Calculated properties

## Cu2ZnGeTe4 [I-42m], -4.5% uniaxial strain along [110]
r2SCAN meta-GGA results
elastic strain energy: 12.79 meV per atom
stress along the uniaxial loading direction (positive for tension): -3.414 GPa

## CdZn3S2Se2 [P3m1]
Stillinger-Weber (force field) results
C44: 30.11 GPa
ν_VRH: 0.301
polycrystalline P-wave velocity: 4.897 km s⁻¹
polycrystalline shear wave velocity: 2.611 km s⁻¹
Debye characteristic temperature from elastic data: 307.8 K

## tetragonal ZnSnBi2 [I-42d, no. 122], uniaxially strained by +0.75% along [001]
r2SCAN meta-GGA results
cell volume per atom: 34.8 A^3/atom

## Zn3Al5 [R-3m]
DFT (PBEsol) results
compression modulus: 84 GPa

## tetragonal Mg2AuCu [P4/mmm, no. 123]
optB88-vdW results
mean density of states in a window of roughly ±0.2 eV centred on E_F: 0.290 states/eV per atom
Fermi velocity averaged over the Fermi surface: 11.34 10⁵ m/s

## tetragonal CoAlRuCu [I4/mmm, no. 139]
optB86b-vdW results
remark: doubtful: it includes the strain energy of another functional's geometry
mixing enthalpy with respect to P4/mmm CoRu2Cu and P4/mmm CoAl2Cu: -62.35 meV per atom

## rhombohedral ordered In1.5Al0.5Se3 [R3, no. 146], (0001) in-plane biaxial strain of -1.5%
DFT-LDA results
mean density of states in a window of roughly ±0.2 eV centred on E_F: 0.112 states/eV per atom

## trigonal Ta2Sn2S7Se [P3m1, no. 156]
r2SCAN+D3(BJ) results
mean density of states in a window of roughly ±0.4 eV centred on E_F: 0.302 states/eV per atom

## trigonal SrRuTeO6 [P312, no. 149], at a pressure of 5 GPa
HSE06 hybrid DFT results
minimum optical phonon frequency ω_min at the Γ point (imaginary modes negative): 139.7 cm⁻¹

## CsScCdBr6 [P312]
DFT (PBEsol) results
remark: doubtful
electron effective mass: 1.06 mₑ

## Ga2Se2Te [I41md]
DFT (PBEsol) results
static dielectric constant ε_0: 10.1

## Ge13C [I-4m2]
PET-OMat-S (machine-learned potential) results
minimum optical phonon frequency ω_min at the Γ point (imaginary modes negative): 47.68 cm⁻¹